Computed values

r²SCAN+rVV10 with HSE06 band edges run on tetragonal ZrO2(101) grown on zircon-type TaBO4(100) finished: valence band offset of ZrO2 with respect to TaBO4 = -0.41 eV, conduction band offset of ZrO2 with respect to TaBO4 = -0.01 eV
r²SCAN+rVV10 run on Pm-3m TmIn3(110) on Fd-3m Bi2Sn2O7(110) (remark: this method failed a lab check: work of separation) finished: work of separation W_sep = 2.20 J m⁻²